Simulation summary

With rev-vdW-DF2 on r2SCAN+rVV10 geometries, we obtain for one Pd atom on free-standing monolayer 1H-MoS2 with a 21.8° tilt boundary of pentagons and heptagons, with S-S bonds (remark: the same calculation in r2SCAN+rVV10 missed its lab check) a binding energy (at its deepest site, against the free atom, positive if bound) of 3.89 eV, an energy relative to the free atom (at the transition state for passing through) of -2.79 eV, an energy relative to an adatom on the pristine sheet (at its deepest site) of -1.55 eV and an energy relative to an adatom on the pristine sheet (at the transition state for passing through) of -0.44 eV.

With transition-state theory on PBE0-D3(BJ), we obtain for the gas-phase reaction InMe2Cl + HF → InMeFCl + CH4 (remark: not checked against measurements; the barrier from the reactants' complex may be much higher) a log10 of the rate per molecule in s⁻¹ under 100 Pa of the co-reactant (200 °C) of 0.6, a log10 of the rate per molecule in s⁻¹ under 100 Pa of the co-reactant (300 °C) of 1.0 and a log10 of the rate per molecule in s⁻¹ under 100 Pa of the co-reactant (400 °C) of 1.4.

With HSE06+rVV10 on r2SCAN+rVV10 geometries, we obtain for one Al atom on free-standing monolayer 1T-PtS2 with two S vacancies, one in each face and as close as they can be (remark: the same calculation in r2SCAN+rVV10 missed its lab check; the empty opening is metastable) an energy relative to the free atom (at the transition state for passing through) of -4.13 eV and an energy relative to an adatom on the pristine sheet (at the transition state for passing through) of -2.46 eV.

Calculations on the gas-phase dissociative electron attachment e⁻ + CF3OCF=CF2 → CF3O + C2F3⁻ (parent molecule: perfluoro(methyl vinyl ether)) with PBE0-D3(BJ)//ωB97X-D3(BJ) (remark: not checked against measurements) yield a thermochemical threshold energy at 0 K of 2.50 eV.